Computed values

- β-Si3N4(0001) with 6.0 NH2 and 6.0 NH per nm², reaction N-Zr(C5H5)(NH2)(NMe2)* + NH3 → N-Zr(C5H5)(NH2)2* + HNMe2 (co-reactant's ligand exchange; following N-H* + ZrCp(NMe2)3 → N-Zr(C5H5)(NMe2)2* + HNMe2 and then N-Zr(C5H5)(NMe2)2* + NH3 → N-Zr(C5H5)(NH2)(NMe2)* + HNMe2; the grafted Zr is bonded to one NH of the surface), 1.50 nm² cell: transition-state theory on rev-vdW-DF2//r²SCAN+rVV10 (remark: r2SCAN+rVV10 missed its lab check on barriers) log10 of the reaction rate per free site (s⁻¹) from the gas phase at 1 Torr and 100 °C -4.8, log10 of the reaction rate per free site (s⁻¹) from the gas phase at 1 Torr and 200 °C -3.2, log10 of the reaction rate per free site (s⁻¹) from the gas phase at 1 Torr and 300 °C -2.1, log10 of the reaction rate per free site (s⁻¹) from the gas phase at 1 Torr and 400 °C -1.4, common logarithm of the rate coefficient in s⁻¹ for reaction from the adsorbed state at T = 100 °C 1.1, common logarithm of the rate coefficient in s⁻¹ for reaction from the adsorbed state at T = 200 °C 3.5
- oxygen interstitial near the heterointerface of an amorphous Al2O3 film on amorphous InGaZn4O7, depth 0.1 Å from interface 1 into amorphous Al2O3, bonded to 2 O (charge +2), to 2 Al + 3 Zn (charge -2), EF at VBM(a-InGaZn4O7), relative to gas-phase O2 molecules: HISS (remark: one site in one model; not converged with the cell's size; its depth differs with its charge; not checked against measurements) E_f (q = +2) -1.86 eV
- 4H-SiC (P63mc), Sc on Si's site next to a vacancy of C, 4H polytype, charge -2, spin 1/2, on the hexagonal site of C and the quasi-cubic site of Si, about Cs symmetry, nucleus: Si with 3 C at 1.90 to 1.95 Å, 2.73 Å from the atom with the most spin, mean of 2 alike: DD-PBE0 on HSE06 geometries (remark: the isotropic part lacks core polarization) ²⁹Si Fermi contact term -259 MHz, b(²⁹Si) (A∥ = a + 2b) -24.9 MHz
- tetragonal P42/nmc ZrO2 with Y substituting 3.12% of the cation sites and H substituting 1.56% of the anion sites, zero external stress, random alloy modelled by one Zr31YO63H SQS: r²SCAN+rVV10 (remark: this method missed its lab check) E − E_Pca2_1 24.5 meV per formula unit
- Hf0.5Zr0.5O2:Al (Pca2₁, 6.25% cation-site substitution, 1.56% of O sites vacant for charge balance), +1% biaxial strain relative to the polar phase's (001) plane, lowest-energy orientation for this phase, one Hf15Zr15Al2O63 SQS cell: r²SCAN+rVV10 effective coordination number around Al 5.0, average bond length lav of Al 1.899 Å, effective coordination number around Hf 6.5, average bond length lav of Hf 2.127 Å, effective coordination number around Zr 6.5, average bond length lav of Zr 2.137 Å
- hexagonal gallium nitride, As-B pair (As_N–B_Ga), charge +2, C1 symmetry, local vibrational mode: the highest of 8: HSE06 at r²SCAN's lattice harmonic wavenumber ν̃ 950 1/cm
- alpha-alumina (No. 167), substitutional Ru impurity at the Al site (Ru_Al), charge -2, spin 1/2, about C1 symmetry, nucleus: Ru with 6 O at 2.10 to 2.30 Å, part of the defect and with the most spin: PBEsol on HSE06 geometries (remark: transition-metal guests' couplings missed their lab check; this charge is never the stable one; the orbital term is left out, and may be large) isotropic HFCC of ¹⁰¹Ru 12.1 MHz, axial HFC constant b for Ru-101 (A_parallel = a + 2b) -34.0 MHz
- In-Ga-O in the amorphous phase (In:Ga at. ratio 2:1), O atom (bonded to 1 In and 2 Ga; 3.38 Å from the defect) at an O vacancy (charge +2; the missing O was bonded to 3 In and 1 Ga; nearest metals In at 2.4 Å, Ga at 2.5 Å, In at 2.5 Å, In at 2.6 Å and Ga at 3.3 Å): r2SCAN (remark: such values missed their lab check; a learned potential made the glass; includes a lasting rearrangement of the glass) ¹⁷O quadrupole coupling C_Q (eQV_zz/h) 6.07 MHz, quadrupolar asymmetry parameter ηQ 0.11
- amorphous SiO2 between TaN(001) electrodes with 4.0 more O per nm², N atom (bonded to 5 Ta at 2.03 to 2.17 Å; 3.2 Å from the defect's centre; 2.7 Å into the electrode from the electrode's outer plane) at interstitial O (3.3 Å into the electrode from the electrode's outer plane) in a stack: LAK ΔSCF on r²SCAN geometries (remark: atoms' shifts narrowly missed their lab check; one small model of the interface; includes a wider rearrangement of the stack) N 1s BE (vs. EF, calibrated to one measured line) 397.20 eV, EB(N 1s) − mean EB(N 1s, defect-free electrode interior) -0.79 eV
- CoSi (P213), interstitial He, another low site, He next to 1 Co and 3 Si, 1.51 Å from the nearest ideal Co site: r²SCAN+rVV10 on rescaled r²SCAN geometries (remark: not checked against measurements) ΔE without ZPE vs. the lowest-energy r2SCAN site (He next to 2 Co and 1 Si) 0.16 eV
- gas-phase reaction Mo(CO)5 + SiH(OSiH3)3 → MoH(Si(OSiH3)3)(CO)5, second reactant: a molecular model of a hydride; surface modeled: silica: PW6B95-D3(BJ)//ωB97X-D3(BJ) (remark: not checked against measurements; the saddle lies below the product; a lower saddle may exist; part of the path wasn't followed, so the barrier may be higher) activation enthalpy ΔH‡ at 298 K relative to separated reactants (singlet pathway) -79.1 kJ mol⁻¹
- Si-Si scission by HF(aq) (Si model cluster: Si(OH)3-SiH2SiH3), 3 additional explicit H₂O, etchant at 1 mol L⁻¹, associative reaction path: ωB97M-V/SMD//B3LYP-D4 (remark: this method missed its lab check) gas-phase electronic energy term in the Gibbs free energy barrier ΔG‡ at 25 °C 54.4 kJ mol⁻¹, implicit solvation term in ΔG‡ (25 °C) -45.5 kJ mol⁻¹, zero-point energy contribution to the Gibbs free energy of activation at 25 °C 5.6 kJ mol⁻¹, ΔH‡_thermal (25 °C, excl. ZPE) -0.9 kJ mol⁻¹, −TΔ‡S (25 °C) 51.2 kJ mol⁻¹